Simulation summary

Task: estimate the rev-vdW-DF2 result for the reaction CHCCHCC* → CHCC* + CHC* on the Al/Co termination of CoAl(110) precovered by O at 6.6 per nm² (slab cell with a surface area of 0.91 nm²) (remark: this method missed its lab check on clean surfaces' barriers; the layer rearranges into a higher form than its reference, and a lower one may exist; the barrier may be far too high, as the top wasn't joined to the reactant; no saddle, as the path falls straight to the products).
Answer: energy of the highest point on the proposed path relative to the adsorbed reactant 1.41 eV and proposed-path E<sub>max</sub> relative to infinitely separated product adsorbates 1.78 eV

Task: estimate the LC-ωPBE-D3(BJ)/SMD//B3LYP-D4 result for the aqueous Zr(OH)<sub>3</sub>-OZr(OH)<sub>3</sub> + HF<sub>2</sub>⁻ reaction (Zr–O cleavage, ZrO<sub>2</sub> cluster model) (microsolvated by 4 extra waters, 1 mol/L etchant, metal binds the entering ligand first) (remark: this method missed its lab check; the change with temperature is unreliable; the metal has fewer neighbors than in many solids, so may react far more easily than its film; the metal may hold too few waters; ωB97M-V's barriers on metals are below measured ones; forms with a further bridge, which can be much lower, were left out).
Answer: log10 of the Eyring rate constant per bond (s⁻¹) at 80 °C and 1 M etchant 4.1

Task: estimate the HSE result for a C–H defect pair (C<sub>Si</sub>–H<sub>i</sub>) in alpha-quartz silica (P3<sub>2</sub>21) (μ<sub>tot</sub>(q = 0) = 1 μB, μ<sub>tot</sub>(q = -1) = 0 μB, q = 0 in a metastable atomic configuration) (remark: one charge is never the lowest (negative U); such energies were too low in their lab check).
Answer: classical (Franck-Condon) emission energy for radiative electron capture at charge 0 0.24 eV, Franck-Condon photoionization energy for electron release from charge -1 5.53 eV, vertical emission energy for recombination of a valence band hole with the defect in charge state -1 2.30 eV and vertical photoionization energy for hole emission from charge state 0 7.58 eV

Task: estimate the r²SCAN result for an O atom (bonded to 1 In and 3 Zn; 2.86 Å from the defect) at an O vacancy holding two H (charge 0; as two H on metals; the missing O was bonded to 1 In, 1 Ga and 1 Zn; nearest metals Ga at 1.7 Å, Zn at 2.0 Å, In at 2.6 Å, Zn at 3.0 Å and In at 3.6 Å) in amorphous InGaZnO4 of low density (5.24 g/cm³) (remark: not checked against measurements; a learned potential made the glass; includes a lasting rearrangement of the glass; with the core hole its sign may differ).
Answer: initial-state ΔBE(O 1s) vs. the O mean in the defect-free film 0.43 eV and initial-state ΔBE(O 1s) vs. the same atom without the defect 0.17 eV

Q: What does r2SCAN on HSE06 geometries give for an In–Lu defect pair (In<sub>Hf</sub>–Lu<sub>Hf</sub>) in m-hafnium oxide (charge -1, spin 1/2, about C1 symmetry, nucleus: O with 2 Hf at 2.01 to 2.03 Å and 1 Lu at 2.25 Å, 2.79 Å from the atom with the most spin) (remark: this charge is never the stable one; in a test radical the isotropic part was over 25% off the all-electron value)?
A: The isotropic hyperfine parameter a for ¹⁷O is -5.79 MHz and the uniaxial hyperfine constant b of the oxygen-17 nucleus (A∥ = a + 2b) is -7.06 MHz.

Q: What does DD-r2SCAN give for P on C's site next to vanadium (V, which isn't a vacancy) on Si's site in 4H-SiC (P63mc) (in its lowest form at each charge) (remark: not checked against measurements)?
A: The V<sub>rel</sub> (q = 0) is 15.3 Å3, the slope of the defect formation energy versus biaxial strain in the (001) plane (tensile positive) for charge state 0 is -515 meV/% and the ∂E<sub>form</sub>/∂ε for [100] uniaxial loading with free lateral relaxation, tensile strain positive, charge 0 is -205 meV/%.

Task: estimate the ωB97M-V//ωB97X-D3(BJ) result for the gas-phase protolysis Ga(C2H5)2I + HI → Ga(C2H5)I2 + C2H6 (remark: this method missed its lab check on activation energies).
Answer: ΔH‡(298 K) relative to separated reactants on the singlet surface 34.2 kJ mol⁻¹

Task: estimate the r2SCAN+rVV10 on rescaled rev-vdW-DF2 geometries result for sulfur incorporated at one Si lattice site 0.4 Å beneath the ZrSi<sub>2</sub>(021) surface (Si-terminated) (lattice parameters c < a < b) (remark: the same calculation in rev-vdW-DF2 missed its lab check on pure metals).
Answer: E<sub>f</sub>(S_Si) referenced to H<sub>2</sub>S(g) − H<sub>2</sub>(g) and solid Si -1.71 eV and impurity segregation energy, E(this site) − E(same site type 5.3 Å deep) -1.69 eV

Q: What does r2SCAN+rVV10 give for the reaction Si-O + HCl → Si-Cl + H-O of one molecule with one Si-O bond in amorphous SiOCN with 11% H (modelled as Si40O40N18C10H14) (at one 1.6 Å bond picked as typical, with the attacked Si bonded to 4 O, and the leaving O to 2 Si at an angle of 142° to the bond) (remark: barely checked against measurements; the glass is a bond-switching model; probably about 0.2 eV too low, to judge by coupled cluster on molecules; the attacked bond doesn't fully break)?
A: The ΔE‡ (relative to the separated gas molecule and glass) is 1.57 eV and the energy barrier relative to the most stable pre-reaction complex at the bond is 1.78 eV.

Task: estimate the B2GP-PLYP-D3(BJ)//ωB97X-D3(BJ) result for the gas-phase dissociative ionization e⁻ + CrO2(OEt)2 → CrO2(OEt) + OEt⁺ (rearranged) + 2 e⁻ (remark: not checked against measurements; the double hybrid and the other functionals disagree; spin-contaminated).
Answer: 0 K thermochemical threshold energy 12.11 eV

Task: estimate the GGA-PBEsol result for diffusion of the interstitial O along the coincidence interface of Si-terminated NiSi2(111) with Ti-terminated TiN(111) (lattices matched 7:12 by surface cells, in-plane rotation 10.9°, TiN lattice strained to fit by -2.8% and -2.8%) (remark: the same calculation in r2SCAN missed its lab check; an idealized interface).
Answer: segregation energy relative to the same defect in bulk NiSi<sub>2</sub> (negative = favourable) -1.90 eV

Task: estimate the r²SCAN result for CaO (Fm-3m) (in shear on (110) along [1-10], other stresses relaxed).
Answer: minimum eigenvalue of the acoustic tensor at 7% shear strain 66.5 GPa and minimum eigenvalue of the acoustic tensor at 10.5% shear strain 55.2 GPa

Task: estimate the HSE06 on r2SCAN geometries result for interstitial Ni at the threading edge (a-type) dislocation in GaN (P63mc) (Burgers vector 1/3⟨11-20⟩, line along [0001], glide plane (1-100), core structure: 8 ring, one defect per 10.4 Å of line) (remark: the same calculation in r2SCAN missed its lab check in Si; the clean core has a lower form, which was corrected for; the core shifts or is rebuilt, so it depends on the defects' spacing).
Answer: segregation energy to the dislocation for charge state +1, sign chosen so that positive means attraction 4.61 eV and segregation energy to the dislocation for charge state 0, sign chosen so that positive means attraction 4.95 eV

Q: What does optB88-vdW//rev-vdW-DF2 give for CH<sub>3</sub>OH* → CH<sub>3</sub>O* + H* on Mo(321) precovered with 1.2 C<sub>6</sub>H<sub>6</sub>/nm² (slab cell with a surface area of 1.67 nm²) (remark: the same calculation in rev-vdW-DF2 missed its lab check on clean surfaces' barriers; the clean surface's cell may differ in width)?
A: The ΔE<sub>a</sub>,app (covered − clean), with gas-phase reference states is 0.06 eV.

Q: What does r2SCAN-D4//ωB97X-D3(BJ) give for the gas-phase ligand exchange NbH2F3 + SiH4 → NbH3F2 + SiH3F (remark: not checked against measurements)?
A: The 298 K reaction enthalpy is 20.7 kJ mol⁻¹.

Task: estimate the r2SCAN molecular dynamics result for one impact of a neutral 25 eV Ne atom on a-Si<sub>3</sub>N<sub>4</sub> with F and NH after structural rearrangement (θ<sub>i</sub> = 0°, b = 1.77 Å from H at +0.7 Å and 1.30 Å from N at 0 Å relative to the top, T<sub>slab</sub> = 0 K, depth positive below the host's top atom and negative above) (remark: one trajectory, not a mean; a learned potential made the glass).
Answer: projectile KE after 0.8 fs 25.00 eV, projectile KE after 5 fs 24.88 eV, projectile KE after 9.3 fs 24.01 eV, projectile KE after 13.7 fs 20.34 eV, projectile KE after 18.6 fs 14.80 eV and projectile KE after 23.5 fs 6.47 eV